| compound | symmetry | case | theory | remark | result |
|---|---|---|---|---|---|
| boron antimonide (110) | F-43m | 7.5 Å thin film | RPBE | - | valence band maximum below the vacuum level 4.72 eV |
| Ni2Cu3 | R-3m | - | PBEsol | - | a 2.481 Å; c-axis lattice parameter 30.54 Å |
| Cs2AgInCl6 double perovskite | Fm-3m | neutral In interstitial, 30-atom cell, from the pure elements | PBE | doubtful: it includes the strain energy of another functional's geometry | formation energy 2.40 eV |
| orthorhombic osmium diboride (100) | Pmmn | 7.2 Å thin film | PBE | - | workfunction 5.08 eV |